CaCuP2O7 in P21/c | r2SCAN+U | spin moment of Cu: 0.75 μB